Computed values

With HSE, we obtain for Hf₃Se₉Ta₂Te in P3m1 a density of states within about 0.4 eV of the Fermi energy of 0.271 states/eV per atom.

With GGA-PBEsol, we obtain for CoFe₁₀Pd in C2/m (-1% [010] uniaxial strain) a V/N of 11.5 Å³/atom.